{"formula": "ordered Hf₀.₅Zr₀.₅O₂", "sg": "P2₁, monoclinic", "case": "Na on the Zr site (Na_Zr), chemically ordered alloy, elemental reservoirs (Δμi = 0 for all species)", "xc": "HSE", "remark": "a hybrid suits this metal reservoir poorly; not checked against measurements", "defect formation energy E^f for a mid-gap Fermi level [eV]": 7.07, "equilibrium charge state for a mid-gap Fermi level [e]": -3, "energy of formation for net charge 0 with the electron chemical potential at the VBM [eV]": 11.69, "energy of formation for net charge -1 with the electron chemical potential at the VBM [eV]": 12.70, "energy of formation for net charge -3 with the electron chemical potential at the VBM [eV]": 15.69}